Calculated properties

With r²SCAN, we obtain for barium-doped ZrO2 in the polar Pca2_1 phase, Ba on 6.25% of cation sites with compensating V_O on 3.12% of O sites ((111) layer strained biaxially by -2%, random alloy modelled by a single Zr30Ba2O62 SQS, no domain walls, long axis as 1 and polarization direction as 3, fluorite taken as the nonpolar reference) (remark: not checked against measurements) an elastic constant C44 of 80 GPa, an elastic constant C55 of 71 GPa and an elastic constant C66 of 91 GPa.
Calculations on polar orthorhombic Hf0.5Zr0.5O2 (space group Pca2_1) with 12.5% of the cations replaced by Y and 6.25% by W (0 GPa, Hf13Zr13Y4W2O64 quasirandom supercell, single configuration, single domain, 1-axis on the long axis, 3-axis on the polarization vector as defined from cubic fluorite) with PBEsol (remark: not checked against measurements) yield an elastic constant C44 of 78 GPa, an elastic constant C55 of 72 GPa and an elastic constant C66 of 107 GPa.
With LDA, we obtain for polar orthorhombic HfO2 (space group Pca2_1) with 6.25% of the cations replaced by Al and 6.25% by V (0 GPa, Hf28Al2V2O64 quasirandom supercell, single configuration, single domain, 1-axis on the long axis, 3-axis on the polarization vector as defined from cubic fluorite) (remark: not checked against measurements) an elastic constant C44 of 83 GPa, an elastic constant C55 of 76 GPa and an elastic constant C66 of 117 GPa.
Calculations on polar orthorhombic (space group No. 29) ZrO2 co-substituted with La (6.25% of cation sites) and Ti (3.12% of cation sites) plus compensating O-site vacancies (1.56% of O sites) (0 GPa, Zr29La2TiO63 quasirandom supercell, single configuration, single domain, 1-axis on the long axis, 3-axis on the polarization vector as defined from cubic fluorite) with LDA (remark: not checked against measurements) yield an elastic constant C44 of 78 GPa, an elastic constant C55 of 75 GPa and an elastic constant C66 of 107 GPa.